Computed values

Crystal  Symmetry  Method  avg. distance from Cr to its 12 NNs [Å]  avg. distance from Mo to its 12 NNs [Å]
Au10MoCr  C2/m, No. 12  DFT (r2SCAN)  2.906  2.896